First-principles data

r²SCAN ΔSCF gives an O atom (bonded to 3 Zr at 2.04 to 2.16 Å; 4.5 Å into the amorphous ZrO2 from the electrode's outer plane) in a stack of amorphous ZrO2 between Pt(111) electrodes (remark: atoms' shifts narrowly missed their lab check; one small model of the interface; the shift's zero is unsure by a few tenths of an eV) an EB − ⟨EB⟩ for O 1s (average taken in amorphous ZrO2, 3–5.5 Å from the metal) of 0.08 eV.

r²SCAN ΔSCF gives an O atom (neighbours In at 2.04 Å (which has 6 O), In at 2.09 Å (6 O), In at 2.09 Å (5 O)) in amorphous InZnO_x (In/Zn = 5/1) (undefected host, quenched structure no. 5) (remark: not checked against measurements; a learned potential made the glass) an O 1s core-level shift (CLS) from the mean O binding energy in the pristine film of -0.44 eV.

LAK ΔSCF on r²SCAN geometries gives an O atom (neighbours Ga at 1.84 Å (which has 5 O), Ga at 1.86 Å (4 O), Ga at 1.96 Å (3 O); 2.85 Å from the defect) at an O vacancy (charge 0; the missing O was bonded to 3 Ga; nearest metals Ga at 1.5 Å, Ga at 1.9 Å, Ga at 2.2 Å, Ga at 3.1 Å and Zn at 3.4 Å) in amorphous Ga-Zn oxide (Ga:Zn = 2:1) (remark: not checked against measurements; a learned potential made the glass; includes a lasting rearrangement of the glass) an O 1s core-level shift (CLS) from the mean O binding energy in the pristine film of 0.06 eV.

LAK ΔSCF on r²SCAN geometries gives an O atom (neighbours Ga at 1.86 Å (which has 4 O), Zn at 2.03 Å (3 O), In at 2.15 Å (6 O), Zn at 2.45 Å (5 O); 3.5 Å from the defect) at an O vacancy with one H 3.7 Å away (charge -1; as H on metal; the missing O was bonded to 2 In and 2 Zn; the metals nearest to the vacant site are Zn at 1.8 Å, In at 2.0 Å, Zn at 2.3 Å, In at 2.7 Å and In at 3.4 Å) in a-InGaZnO (In:Ga:Zn = 5:1:6) (remark: not checked against measurements; a learned potential made the glass; it may ionize in a larger cell; metals trap two of the electrons, and in HSE06 such forms are almost never as stable as charge +1; without the cell's charged background, about 0.2 eV higher per unit of positive charge) an O 1s core-level shift (CLS) from the mean O binding energy in the pristine film of -0.47 eV.

r²SCAN ΔSCF predicts that an O atom (of a hydroxyl; neighbours Ga at 1.87 Å (which has 4 O), Ga at 2.06 Å (5 O); H at 0.972 Å; 0.97 Å from the defect) at interstitial H (charge +1; as a hydroxyl; nearest metals Ga at 2.4 Å, Ga at 2.5 Å, Ga at 2.6 Å, Ga at 2.8 Å and Ga at 3.1 Å) in amorphous InGaO_x (In/Ga = 1/5) (remark: a learned potential made the glass; includes a lasting rearrangement of the glass; without the cell's charged background, about 0.2 eV higher per unit of positive charge) has an O 1s core-level shift (CLS) from the mean O binding energy in the pristine film of 1.05 eV.

HSE06 ΔSCF on r²SCAN geometries predicts that an O atom (neighbours Ga at 1.86 Å (which has 4 O), Ga at 1.90 Å (5 O), Ga at 2.13 Å (5 O), Zn at 2.15 Å (3 O); 3.45 Å from the defect) at an O vacancy (charge 0; the missing O was bonded to 2 Ga and 1 Zn; nearest metals Zn at 1.6 Å, Ga at 1.7 Å, Ga at 1.7 Å, Ga at 3.2 Å and Ga at 3.7 Å) in amorphous Ga-Zn oxide (Ga:Zn = 5:1) (remark: not checked against measurements; a learned potential made the glass) has an O 1s core-level shift (CLS) from the mean O binding energy in the pristine film of -0.28 eV.

r²SCAN ΔSCF on HSE06 geometries predicts that an added O atom (bonded to 2 Al at 1.75 to 1.83 Å and 1 In at 2.29 Å; 1.4 Å into the amorphous Al2O3 from the interface) at interstitial O (charge 0; 1.4 Å into the amorphous Al2O3 from the interface) in a stack of amorphous Al2O3 on an amorphous InGaZn4O7 substrate (remark: atoms' shifts narrowly missed their lab check; one small model of the interface; includes a wider rearrangement of the stack; atoms move off their sites) has an O 1s binding energy shift relative to the average inside the defect-free amorphous Al2O3 of -0.23 eV.

PBEsol ΔSCF on r²SCAN+rVV10 geometries predicts that an O atom (in CO; bonded to C) of the adsorbed product of the step CoCp(CO)2 → Co(C5H5)(CO)* + CO* on clean (111) surface of copper (areal coverage of 1.14 per square nanometer) (remark: not checked against measurements; not fully relaxed in its magnetic state; the product may have lower forms) has an EB(O 1s) plus adsorbate-free surface work function, minus EB of O bonded to C in gaseous CoCp(CO)2 of -2.68 eV.

r²SCAN ΔSCF on HSE06 geometries predicts that an O atom (bonded to 2 Al at 1.84 to 1.96 Å and 1 In at 2.21 Å; 2.0 Å from the defect's centre; 0.5 Å into the amorphous Al2O3 from the interface) at an O vacancy (charge 0; 0.1 Å into the amorphous Al2O3 from the interface) in a stack of bixbyite In2O3(001) capped with amorphous Al2O3 (remark: atoms' shifts narrowly missed their lab check; one small model of the interface; includes a wider rearrangement of the stack) has an O 1s CLS vs. the same atom with the defect absent of 0.80 eV.

HSE06 ΔSCF predicts that an O atom (bonded to 1 Si at 1.66 Å and 2 Hf at 2.14 to 2.44 Å; 1.7 Å from the defect's centre; 0.4 Å into the amorphous HfO2 from the SiO2/HfO2 interface nearest the channel's upper face) at an O vacancy (charge 0; 0.1 Å into the amorphous HfO2 from the SiO2/HfO2 interface nearest the channel's upper face) in a stack of HfO2/SiO2/Si(001) (remark: atoms' shifts narrowly missed their lab check; one small model of the interface; includes a wider rearrangement of the stack; atoms move off their sites; includes this model's interface dipole) has an O 1s XPS peak shift on the binding-energy scale, measured from the mean position inside the defect-free amorphous SiO2 covering the top of the channel of -1.08 eV.

r²SCAN ΔSCF gives an O atom (of a hydroxyl; neighbours Ga at 1.90 Å (which has 4 O), Ga at 2.05 Å (5 O); H at 0.984 Å; 0.98 Å from the defect) at interstitial H (charge +1; as a hydroxyl; nearest metals Ga at 2.4 Å, Ga at 2.4 Å, Ga at 2.8 Å, Zn at 3.0 Å and Ga at 3.1 Å) in a-InGaZnO (In:Ga:Zn = 1:4:1) (remark: a learned potential made the glass; without the cell's charged background, about 0.2 eV higher per unit of positive charge) an O 1s core-level shift (CLS) from the mean O binding energy in the pristine film of 1.78 eV.

HSE06 ΔSCF predicts that an O atom (bonded to 1 Ga at 1.86 Å, 2 Zn at 1.99 to 2.11 Å and 1 Hf at 2.31 Å; 2.9 Å from the defect's centre; 0.8 Å into the amorphous InGaZn4O7 from the interface) at an O vacancy with 2 N in place of 2 O beside it (charge +2; 0.8 Å into the amorphous InGaZn4O7 from the interface) in a stack of amorphous HfO2 on an amorphous InGaZn4O7 substrate (remark: atoms' shifts narrowly missed their lab check; one small model of the interface; includes a wider rearrangement of the stack; atoms move off their sites) has an O 1s CLS vs. the same atom with the defect absent of -0.14 eV.

HSE06 ΔSCF on r²SCAN+rVV10 geometries gives an O atom (bonded to Mo) of intact adsorbed MoOCl4 on bare Ge(100), with buckled dimers (p(2×2)) (coverage 0.78 per nm²) (remark: not checked against measurements; at best metastable, as a reacted form is lower; less sure, as electrons probably drifted into a level that the hole pulls down) a chemical shift ΔEb of the oxygen 1s binding energy relative to oxygen bonded to molybdenum in MoOCl4 vapour of -2.70 eV.

LAK ΔSCF on r²SCAN geometries predicts that a random atom in amorphous In-Ga-Zn oxide (In:Ga:Zn = 4:1:1) (defect-free) (remark: not checked against measurements; a learned potential made the glass) has an average O 1s binding energy shift of 56 sites with respect to the O average in the defect-free film of 0.03 eV, a minimum ΔEB(O 1s) over 56 sites, referenced to the mean for O in the defect-free film of -0.86 eV, a XPS binding-energy shift of O 1s from the oxygen average in the defect-free film (highest value among 56 sites) of 0.93 eV, a 1σ of the O 1s CLS (N = 56 sites) of 0.36 eV and an O 1s core-level binding energy shift relative to the O average in the defect-free film, averaged over the 9 sites bonded to 2 In and 1 Ga of 0.06 eV.

r²SCAN ΔSCF on r²SCAN+rVV10 geometries gives an O atom (in CO; bonded to C; O-C 1.21 Å) of the adsorbed product of the step Co(C5H5)(CO)* → Co(C5H5)* + CO* (earlier: CoCp(CO)2 dissociates at its bond to CO) on bare Al(111) (coverage 0.91 per nm²) (remark: not checked against measurements; the product may have lower forms) an EB(O 1s) plus adsorbate-free surface work function, minus EB of O bonded to C in gaseous CoCp(CO)2 of -4.79 eV, an initial-state part of the O 1s shift (relative to O bonded to C in gaseous CoCp(CO)2, after adding the adsorbate-free surface's work function) of -1.10 eV and a final-state (screening) part of the O 1s shift (relative to O bonded to C in gaseous CoCp(CO)2, after adding the adsorbate-free surface's work function) of -3.69 eV.

HSE06 ΔSCF predicts that an O atom (bonded to 2 Si at 1.66 to 1.67 Å with an angle of 164°; 2.7 Å from the defect's centre; 2.8 Å into the amorphous SiO2 from the Si0.75Ge0.25/SiO2 interface at the channel's lower face) at interstitial H (charge +1; 2.8 Å into the amorphous SiO2 from the SiO2/HfO2 interface nearest the channel's lower face) in a stack of HfO2 with an interfacial layer of SiO2 on Si0.75Ge0.25(001) strained to match silicon (remark: atoms' shifts narrowly missed their lab check; one small model of the interface; the alloy is an ordered stand-in) has an O 1s XPS peak shift on the binding-energy scale, measured from the mean position inside the defect-free amorphous SiO2 covering the top of the channel of 0.95 eV.